Simulation summary

formula	system	method	remark	smallest-magnitude principal value of the ⁷⁵As hyperfine tensor [MHz]	principal HFCC A(⁷⁵As), intermediate in magnitude [MHz]	largest-magnitude principal value of the ⁷⁵As hyperfine tensor [MHz]
GaAs	Na dopant on a Ga site (Na_{Ga}), charge -1, spin 1/2, about C3v symmetry, nucleus: As with 3 Ga at 2.40 to 2.41 Å and 1 Na at 2.65 Å, 4.55 Å from the atom with the most spin, mean of 3 alike	HSE	the isotropic part lacks core polarization; in a test radical the isotropic part was over 25% off the all-electron value	2.93	3.23	19.8